| Compound | Symmetry | Functional | Result |
|---|---|---|---|
| YGeSb | Cmcm, orthorhombic | r2SCAN | permittivity at 633 nm (ε1) 0.73; permittivity at 633 nm (ε2) 15 |
| AgTeO3 | P21/m | HSE06 | calculated least direct gap 2.88 eV; calculated band gap with spin-orbit coupling 2.67 eV; calculated least direct gap with spin-orbit coupling 2.85 eV |